crystal & symmetry & system & functional & remark & result \\
\hline
a-InGaO (In:Ga = 1:2) & - & O atom (neighbours Ga at 1.91 Å (which has 5 O), In at 2.14 Å (5 O), In at 2.16 Å (5 O)), melt-quench model no. 5, without defects, 1 eV smearing, energy calibration from the experimental ZnO peak position & LAK with a full core hole on r²SCAN geometries & not checked against measurements; a learned potential made the glass & peak cross-section of the O K-edge absorption (1st of 2 peaks) 0.96 Mb; peak cross-section of the O K-edge absorption (2nd of 2 peaks) 0.88 Mb \\
α-cristobalite SiO2(101) with 4.9 single silanols per nm² & - & those unreacted O-H bonds that were held in place (1 per cell) around the step O-SiMe3* + WF6 → O-WF5* + SiMe3F (earlier: SiMe3(NMe2) binds at O-H and loses NMe2 as HNMe2), 1.6 nm² cell & finite-field PBEsol & not checked against measurements; the product may have lower forms; each bond is taken as a local mode & summed infrared intensity of their stretches (after the step, field normal to the surface) 2 km/mol \\
silver (111) surface, bare before adsorption, with 4.6 × 10¹⁴ O atoms/cm² adsorbed & - & 0.86 nm^2 surface supercell & RPBE//r²SCAN+rVV10 & a rebuilt layer, which a real surface needn't reach; r2SCAN+rVV10 missed its lab check on level shifts & work function 5.35 eV; change in work function from the unmodified surface 1.09 eV \\
loss of one H atom from adsorbed CH3OH to the Mo(110) surface, leaving CH2OH* and H*, at an oxygen precoverage of 8.0 atoms per nm² & - & cell cross-section 1.12 nm^2 & harmonic transition-state theory on rev-vdW-DF2 & this method missed its lab check on clean surfaces' barriers & log10 of the forward rate constant in s⁻¹ (200 °C) 1.7; log10 of the forward rate constant in s⁻¹ (300 °C) 3.5; log10 of the forward rate constant in s⁻¹ (400 °C) 4.8; log10 of the backward rate constant in s⁻¹ (300 °C, per site at unit coverages) 3.1 \\
vanadium mononitride & #187 & Ag on the N site, chemical potentials bounded by the elemental phases or spontaneous vacancy formation, competing compounds not considered & PBEsol on r²SCAN geometries & not checked against measurements & solution energy (V-rich, Ag from bulk Ag) 9.30 eV; solution energy (N-rich, Ag from bulk Ag) 12.06 eV \\
diamond cubic elemental silicon & - & substitutional Au atom next to a substitutional In atom, charge 0, spin 1, about C3v symmetry, nucleus: In with 3 Si at 2.54 Å and 1 Au at 2.75 Å, part of the defect, 2.75 Å from the atom with the most spin & PBEsol on HSE06 geometries & the ground state is unsure & net spin on the atom (in its Voronoi cell) 0.031 electrons \\
Mo at the fcc Ir Σ9 (114)[1-10] symmetric tilt GB & - & one solute per 1.25 nm² of boundary area & DFT (r2SCAN) & only its sign was checked against measurements; the parted cell's thin grains changed as it relaxed & Rice-Wang change in the work of separation per solute atom (negative if embrittling) (solute at its most stable site on either fracture surface) -0.03 eV; change in the work of separation per area (solute at its most stable site on either fracture surface) 0.00 J/m² \\
amorphous mixed oxide of indium, gallium and zinc in the atomic proportions 1:3:6 & - & Zn atom (bonded to 4 O; 3.28 Å from the defect) at an O vacancy (charge +2; the missing O was bonded to 2 Ga and 2 Zn; nearest metals Zn at 2.1 Å, Ga at 2.5 Å, Zn at 2.5 Å, Ga at 3.3 Å and Ga at 3.3 Å) & DFT (r2SCAN) & not checked against measurements; a learned potential made the glass; includes a lasting rearrangement of the glass; without the cell's charged background, about 0.2 eV higher per unit of positive charge; with the core hole its sign may differ & initial-state Zn 1s binding-energy shift (relative to its element's mean in the defect-free film) -0.45 eV; initial-state Zn 1s binding-energy shift (relative to the same atom without the defect) -0.18 eV \\